Calculated properties

HSE12 predicts that the (010) surface of Al5PAsSb3 (Imm2) (4.2 Å film) has an electron affinity (EA) of 3.49 eV.
r²SCAN predicts that a (110)-oriented Ca2O7Ta2 surface (C2/m, No. 12) (film 10.9 angstroms in thickness) has an electron affinity (EA) of 2.12 eV.
r²SCAN gives a thin (100)-oriented layer of Cd3S5Zn2 (≈8-Å-thick layer, film plane {110} in the underlying cubic frame) an electron affinity (EA) of 3.89 eV.
PBEsol gives a thin (110)-oriented layer of BiTe4Tl5 (≈9-Å-thick layer with the outermost Tl substituted by Rb, indices in the ordered crystal's lattice basis) an electron affinity (EA) of 2.83 eV.
HLE17 predicts that a (010)-oriented Mg5SSe4 surface (Immm, No. 71) (film 10.8 angstroms in thickness) has an electron affinity (EA) of 3.77 eV.
HISS predicts that a (100)-oriented Ag2BaSe2SiTe2 surface (C2, No. 5) (film 14.7 angstroms in thickness) (remark: doubtful: the cells may differ in a second way, such as a distortion that only some of them made, so their differences needn't come from the stated change) has an electron affinity (EA) of 3.70 eV.
HISS gives a (010)-oriented CuNbO3 surface (P-1, No. 2) (film 4.5 angstroms in thickness) an electron affinity (EA) of 4.00 eV.
HISS gives a (10-10)-oriented CaO2Zn surface (P3_121, No. 152) (film 15.7 angstroms in thickness) an electron affinity (EA) of 1.64 eV.
HISS predicts that a (11-20) film of BaAlSnH (about 11 Å thick (on the ordered crystal's own axes), with Cl for the outermost H) has an electron affinity (EA) of 3.54 eV.
HSE06+D3(BJ) predicts that a 2D form of BrClZr (R3m, No. 160) (3-layer) (remark: doubtful) has an electron affinity (EA) of 3.64 eV.
PBEsol predicts that a (010)-oriented Al2As4Ba2Sr surface (C2/m, No. 12) (film 4.2 angstroms in thickness) has an electron affinity (EA) of 2.14 eV.
r²SCAN predicts that a (100)-oriented Br6Na3V surface (C2, No. 5) (film 10.1 angstroms in thickness) (remark: doubtful: the cells may differ in a second way, such as a distortion that only some of them made, so their differences needn't come from the stated change) has an electron affinity (EA) of 5.88 eV.
r²SCAN predicts that a (010)-oriented CuO3V surface (Cm, No. 8) (film 9.4 angstroms in thickness) has an electron affinity (EA) of 4.68 eV.
HSE06 predicts that the (110) surface of ScCrO4 (I41/amd) (9.5 Å film) has an electron affinity (EA) of 4.61 eV.
LDA gives a (11-20)-oriented 2H-GaP surface (film 3.8 angstroms in thickness) an electron affinity (EA) of 3.89 eV. As measured, GaP (cubic, F-43m) has an electron affinity of 3.8 eV.
sX-LDA gives the (111) surface of Rb2PdF6 (Fm-3m) (14.8 Å film) an electron affinity (EA) of 4.61 eV.
LDA gives a (001)-oriented orthorhombic CaO3Ti surface (film 8.0 angstroms in thickness) an electron affinity (EA) of 4.31 eV.
N12 gives a (11-20)-oriented CdMgSTe surface (R3m, No. 160) (film 10.8 angstroms in thickness) an electron affinity (EA) of 3.53 eV.
r²SCAN gives a (11-20)-oriented As2NaPb2Rb surface (P3m1, No. 156) (film 6.4 angstroms in thickness) an electron affinity (EA) of 3.15 eV.
r2SCAN+rVV10 predicts that the (010) surface of IrIn2BiO8 (Cmmm) (3.5 Å film) (remark: not the ground state) has an electron affinity (EA) of 5.51 eV.
r2SCAN+D3(BJ)-ATM predicts that a 2D form of Mo3S2Se8W2 (Cm, No. 8) (2-layer) has an electron affinity (EA) of 4.00 eV.
HSE06+D3(BJ) predicts that a sheet of TiMo2S6 (Cm) (1 layer) has an electron affinity (EA) of 5.94 eV.
r2SCAN+D3(BJ) gives a sheet of VSn3SSe7 (Pm) (1 layer) an electron affinity (EA) of 5.79 eV.
r²SCAN predicts that the (100) surface of Ba2Cu2Cd2S5 (C2/m) (6.6 Å film) has an electron affinity (EA) of 2.04 eV.